DFT results

hydroxylated β-Ga2O3 substrate, (010) face, OH site density 5.8 nm^-2 (terminal) and 5.8 nm^-2 (bridging), reaction O-Sn(iPr)(NMe2)2* + H2O → O-Sn(iPr)(NMe2)(OH)* + HNMe2 (co-reactant's ligand exchange; following O-H* + Sn(iPr)(NMe2)3 → O-Sn(iPr)(NMe2)2* + HNMe2; the grafted Sn is bonded to one O and two OH of the surface), periodic surface cell, 1.37 nm²
functional: r2SCAN+rVV10
remark: the reference surface relaxed to a lower form
d(Sn–O) at the TS (bond formed): 2.16 angstrom
d(H–O) at the TS (bond formed): 1.20 angstrom
d(H–N) at the TS (bond formed): 1.69 angstrom
R(O-H) in the transition-state geometry, shorter of the two bonds broken: 1.01 angstrom
transition-state interatomic distance of the O–H bond broken in the reaction, larger of two values: 1.22 angstrom
R(Sn-N) in the transition-state geometry, bond broken: 2.10 angstrom